{"formula": "InAlAsSb", "sg": "Pmn21", "case": "(110) surface, 3.7 Å film", "xc": "DFT (PBEsol)", "surface energy [J/m2]": 0.46}
{"formula": "BaPtGe (0 0 1)", "sg": "P2₁3", "case": "6.7 Å thick layer", "xc": "PET-OMAD-S (machine-learned potential)", "surface energy [J/m2]": 0.88}
{"formula": "beta-BFO (0 0 1)", "sg": "Pnma", "case": "8.1 Å thick layer", "xc": "PET-OMat-S (machine-learned potential)", "remark": "not the ground state", "surface energy [J/m2]": 0.68}
{"formula": "Cr₂Rh₅ (0 0 1)", "sg": "C2/c", "case": "6.7 Å thick layer", "xc": "MACE-MPA-0 (machine-learned potential)", "surface energy [J/m2]": 2.38}
{"formula": "Mn₃Ni₂ (1 1 0)", "sg": "P4/mmm", "case": "7.8 Å thick layer", "xc": "r2SCAN+rVV10", "remark": "doubtful: it includes the strain energy of another functional's geometry", "surface energy [J/m2]": 2.14}
{"formula": "Zr₂TiN₂ (0 1 0)", "sg": "C2/m", "case": "9.2 Å thick layer", "xc": "r2SCAN meta-GGA", "surface energy [J/m2]": 1.70}
{"formula": "Rh (rhodium metal)", "sg": "R3̄m", "case": "(0001) surface plane, 4.4 Å thick layer", "xc": "DFT (PBEsol)", "surface energy [J/m2]": 2.34}
{"formula": "GaAl₃N₃As (112̄0)", "sg": "P3m1", "case": "4.9 Å thick layer", "xc": "PET-OMAD-S (machine-learned potential)", "surface energy [J/m2]": 1.08}